We ran HSE06 (relaxed in HSE06) on interstitial O in a non-crystalline In-Ga-Zn mixed oxide (In:Ga:Zn = 1:4:1 by moles of metal) (remark: a learned potential made the glass; not checked against measurements; it may sooner change its charge at most sites; a lower hop is often missed) and found that its standard deviation over sites of the lowest single-hop barrier (charge 0, the O-O bond passes to another pair of O) is 0.26 eV.

We ran r2SCAN+rVV10 on a shorted capacitor of wurtzite ZnO (0001) between Ti-ended TiC(111) electrodes (8 cation planes thick, rock-salt TiC strained to fit the film, single domain, at the interface that the polarization points toward) (remark: not checked against measurements; the electrode is strained by up to 5.7%; an interface reacted; the film reconstructed here) and found that its surface density of contacts between the film's O and the electrode's Ti is 33.3 per nm², its minimum O(film)–Ti(electrode) interatomic distance d_min is 2.14 angstrom and its mean contact distance d(O_film–Ti_electrode) is 2.15 angstrom.

We ran r2SCAN on r2SCAN+rVV10 geometries on the reaction Si-C + H2S → Si-SH + H-C of one molecule with one Si-C bond in silicon oxycarbide (amorphous, 9 at% C, 0 at% H, model formula Si42C10O64) (at a 1.89 Å scissile bond chosen as representative, where the attacked silicon has 2 O and 2 C ligands and the leaving carbon binds 4 Si, its other bonds at 82°, 112° and 120° to this one) (remark: not checked against measurements; the glass is a bond-switching model) and found that its initial-state energy (molecule next to the bond) referenced to the free gas and the bare glass is -0.18 eV.

We ran HSE06 ΔSCF on r2SCAN+rVV10 geometries on a Si atom (bonded to 2 H and 2 Cl, and to O of the surface) of intact adsorbed SiH2Cl2 on MgO(111) (hydroxylated, bridging OH: 13.1 nm⁻²) (adsorbed at an areal density of 1.09/nm²) (remark: its lab check passed, but had no case like this; at best metastable, as a reacted form is lower; a bond of the surface opens) and found that its binding energy Eb of the silicon 2p3/2 level with respect to the vacuum level of the surface without adsorbates (calibrated to one measured line) is 104.94 eV.

We ran r2SCAN + harmonic transition-state theory on a dangling bond of O3≡Ge• type near the Ge(001)/GeO2 interface (3.7 Å into the amorphous GeO2 from interface 2, total charge 0, reaction: Ge-H + HCl → Ge-Cl + H2) (remark: one path at one site in one model; an end point may not be fully relaxed; the reactants have a lower arrangement; only H's modes are counted; no tunnelling; not checked against measurements) and found that its forward kinetic isotope effect, kH/kD, at 125 °C is 2.6 and its forward kinetic isotope effect, kH/kD, at 400 °C is 2.0.

When a hafnium dopant on a boron site in zinc blende BAs (RTA at 300 K, 1×10²⁰ cm⁻³ defects in the -1 charge state, Hf displaced on relaxation into an interstitial–vacancy-like pair, without phonon–carrier scattering) is calculated with HSE06 (partly with r2SCAN force constants) + T-matrix and Boltzmann transport (remark: the same calculation in r2SCAN missed its lab check on dopants that give free carriers; may not be converged in the phonon mesh; rough, as its electronic state depends on the k-points; rough, as a distortion around the defect is nearly unstable), the frequency up to which the spectral thermal conductivity integrates to 50% of κ_lat is 1.0 THz and the phonon mean free path (MFP) at which cumulative κ reaches 50% of the total is 840 nm.

We ran r2SCAN with HSE06 band edges on Rh on Al's site in YAG (Y3Al5O12) (Ia-3d) (on the 16a site with 6 O neighbours at a mean 1.92 Å) (remark: a further charge may be stable) and found that its lower end of the stable charge-state range is -2 e.

When a Se vacancy with added 2 H near the interface of amorphous Al2O3 on monolayer WSe2 (within 1L WSe2, 1.6 Å away from interface no. 1) is calculated with HISS (remark: one site in one model; includes a wider rearrangement of the stack; not checked against measurements), the ΔE_pass vs. H2 molecules, Fermi level at the monolayer WSe2 midgap (exothermic < 0) is -1.09 eV.

When Ir(C2H4)2(acac) adsorbed on Ir(111) precovered with 23.0 B per nm² (1.61 nm² cell, acac: acetylacetonate) is calculated with rev-vdW-DF2 (remark: the layer has a lower arrangement that the search missed; the search may have missed a lower arrangement of the layer), the adsorbate net charge from Bader charge analysis is 0.02 e, the work function change upon adsorption, ΔΦ is -1.30 eV and the highest-frequency harmonic mode of the adsorbate is 3117 cm^-1.

We ran DD-PBE0 on absorbed moisture (a single H2O, molecular or as two -OH groups) in amorphous indium-gallium-zinc oxide with a metal atom ratio of 1:1:2 (at a site beside a void where it rests at charge 0 as two hydroxyls, with O bonded to Zn at 2.06 Å, Zn at 2.08 Å, In at 2.18 Å, and O bonded to Ga at 1.90 Å, Zn at 2.07 Å) (remark: a learned potential made the glass; not checked against measurements, and a related check on crystals missed; one site in one model; includes a lasting rearrangement of the glass) and found that its relative energy of the two-OH form (intact molecule taken as zero) is -0.62 eV.

When the reaction Sn(OH)3-OSn(OH)3 + HO2⁻ (aq, Sn-O cleavage, anion O-O bond kept, SnO2 cluster model) (extra explicit waters: 3, etchant: 1 M, path: new group binds to the metal first) is calculated with ωB97M-V/C-PCM//B3LYP-D4 (remark: this method missed its lab check; rough, as its top isn't a saddle; the metal has fewer neighbors than in many solids, so may react far more easily than its film; the metal may hold too few waters; ωB97M-V's barriers on metals are below measured ones; forms with a further bridge, which can be much lower, were left out), the activation free energy at 25 °C (largest rise from the reactants or any earlier minimum) is 47.3 kJ mol⁻¹ and the log10 of the reaction rate per bond in 1/s from the Eyring equation at 25 °C with 1 M etchant is 4.5.

We ran r2SCAN+rVV10 on a zero-bias junction of FE Hf0.5Zr0.5O2(001) (Pca2_1) with O-terminated RuO2(100) on both sides (8 cation planes thick, ordered alloy, rutile RuO2 strained to fit the film, abrupt single-domain model, polarization counted from cubic fluorite, with 1/2 N added for each outermost cation at its top interface, polarized toward the top interface, at the interface that the polarization points away from) (remark: not checked against measurements) and found that its surface density of contacts between the film's Zr and the electrode's O is 5.0 per nm², its minimum Zr(film)–O(electrode) interatomic distance d_min is 2.18 angstrom, its mean contact distance d(Zr_film–O_electrode) is 2.34 angstrom, its surface density of contacts between the film's Zr and the electrode's Ru is 7.6 per nm², its minimum Zr(film)–Ru(electrode) interatomic distance d_min is 2.96 angstrom and its mean contact distance d(Zr_film–Ru_electrode) is 3.38 angstrom.

We ran collision-limit rate theory on PBE0-D3(BJ)//ωB97X-D3(BJ) on the gas-phase ligand exchange Zr(C2H5)F3 + Zn(C2H5)2 → Zr(C2H5)2F2 + Zn(C2H5)F (remark: not checked against measurements; no saddle was found, and the real rate may be far lower) and found that its common logarithm of an upper bound on the second-order rate coefficient in cm³ molecule⁻¹ s⁻¹ at 100 °C in the infinite-pressure limit is -25.2, its common logarithm of an upper bound on the second-order rate coefficient in cm³ molecule⁻¹ s⁻¹ at 200 °C in the infinite-pressure limit is -21.9, its common logarithm of an upper bound on the second-order rate coefficient in cm³ molecule⁻¹ s⁻¹ at 300 °C in the infinite-pressure limit is -19.7 and its common logarithm of an upper bound on the second-order rate coefficient in cm³ molecule⁻¹ s⁻¹ at 400 °C in the infinite-pressure limit is -18.1.

We ran rev-vdW-DF2 on solid Mn(C10H27Si3)(C9H21Si2) (C10H27Si3 has SMILES C[Si](C)(C)[C-]([Si](C)(C)C)[Si](C)(C)C, C9H21Si2 has SMILES C[Si](C)(C)C=C[CH-][Si](C)(C)C) (crystalline molecular solid, P-1 symmetry, primitive-cell Z = 2) and found that its volumetric mass density is 1.122 g/cm³ and its lowest optical phonon frequency ω_opt(Γ) is 28 cm^-1.

We ran PBEsol on HSE06 geometries on a niobium substitutional in C (Fd-3m, cubic) (charge 0, spin 1/2, about D2d symmetry, nucleus: Nb with 12 C at 1.89 to 2.59 Å, part of the defect and with the most spin) (remark: transition-metal guests' couplings missed their lab check; the orbital term is left out, and may be large) and found that its dipolar ⁹³Nb hyperfine coupling T (A∥ = A_iso + 2T) is -77.8 MHz.

When a pair made of a tantalum dopant on a hafnium site and a zirconium dopant on a hafnium site in o-HfO2 (Pca2_1, orthorhombic) (charge 0, spin 1/2, about C1 symmetry, nucleus: O with 1 Ta at 2.02 Å, 1 Zr at 2.14 Å and 1 Hf at 2.15 Å, 2.02 Å from the atom with the most spin) is calculated with r2SCAN on HSE06 geometries (remark: the electron may be partly the host's own), the nuclear quadrupole coupling constant of ¹⁷O is 2.20 MHz and the atomic spin population (Voronoi partitioning) is 0.033 electrons.

We ran r2SCAN+rVV10//rev-vdW-DF2 on the reaction TaNI3* → TaNI2* + I* on N-terminated ε-TaN(10-11) (remark: this method puts whole depositions too far uphill) and found that its reaction energy with each species adsorbed separately is -0.67 eV.

When the gas-phase dissociative ionization e⁻ + SbH2(NHtBu) → SbH(NHtBu) + H⁺ + 2 e⁻ is calculated with r2SCAN-D4//ωB97X-D3(BJ) (remark: not checked against measurements), the 0 K thermochemical threshold energy is 16.15 eV.

We ran ωB97M-V/C-PCM//B3LYP-D4 on Si–N bond cleavage in SiF3-NHSiH3 (silicon nitride cluster model) via acid hydrolysis with aqueous H3O⁺ (6 additional explicit H₂O, etchant at 1 mol L⁻¹, associative reaction path) (remark: this method missed its lab check; the change with temperature is unreliable; ωB97M-V's Si-N barriers are far below those from measured etch rates) and found that its log10 of the reaction rate per bond in 1/s from the Eyring equation at 80 °C with 1 M etchant is 4.2 and its log10 of the reaction rate per bond in 1/s from the Eyring equation at 160 °C with 1 M etchant is 3.7.

We ran HSE06 on r2SCAN geometries on an O atom (neighbours Zn at 1.99 Å (which has 4 O), Zn at 2.03 Å (4 O), In at 2.11 Å (5 O), In at 2.12 Å (5 O); 2.42 Å from the defect) at interstitial H (charge -1; as H on metal; nearest metals Zn at 1.8 Å, In at 2.0 Å, Zn at 2.6 Å, Ga at 2.8 Å and Ga at 2.9 Å) in amorphous indium gallium zinc oxide with an atomic ratio of In:Ga:Zn = 1:3:2 (remark: such values missed their lab check; a learned potential made the glass; usually not the lowest form at this charge) and found that its ¹⁷O quadrupolar coupling constant C_Q is -1.58 MHz and its electric-field-gradient (EFG) asymmetry η is 0.76.

When CdSe (F-43m, cubic) (tensile axis ∥ [110], all other σij = 0) is calculated with DFT-r2SCAN, the length of the most stretched Cd–Se bond at 0% tensile strain is 2.654 angstrom, the length of the most stretched Cd–Se bond at 1% tensile strain is 2.659 angstrom, the length of the most stretched Cd–Se bond at 2.5% tensile strain is 2.665 angstrom, the length of the most stretched Cd–Se bond at 5% tensile strain is 2.678 angstrom, the length of the most stretched Cd–Se bond at 7.5% tensile strain is 2.693 angstrom and the length of the most stretched Cd–Se bond at 10% tensile strain is 2.710 angstrom.

When Cl on O's site in amorphous Ga-Zn oxide (Ga:Zn = 2:1) (charge +1, as a chloride ion, with Cl bonded to Ga at 2.23 Å, Zn at 2.39 Å, Ga at 2.61 Å) is calculated with DFT-r2SCAN (remark: a learned potential made the glass), the highest harmonic frequency from a partial Hessian of the defect atoms only is 348 cm^-1 and the atoms-in-molecules (AIM) charge on that chlorine atom is -0.65 e.

When N on O's site near the interface of amorphous Al2O3 on amorphous InGaZn4O7 (2.3 Å into the amorphous Al2O3 from interface 1, at a site bonded to 4 Al) is calculated with DFT-HSE06 (remark: one site in one model; this method missed its lab check), the isotropic 14N hyperfine parameter at the most spin-polarized atom in charge state +4 is 42.5 MHz.

When gaseous C6F14 (name: perfluorohexane) is calculated with binary-encounter-Bethe (BEB) theory on G0W0 levels//ωB97X-D3(BJ) (remark: not checked against measurements), the total electron-impact ionization cross section at 200 eV is 22.5 Å², the total electron-impact ionization cross section at 500 eV is 15.2 Å² and the total electron-impact ionization cross section at 1000 eV is 9.75 Å².